{"formula": "O4S4SiSn6", "sg": "F-43m, no. 216", "xc": "r2SCAN+rVV10", "enthalpy of formation [eV per atom]": -1.0}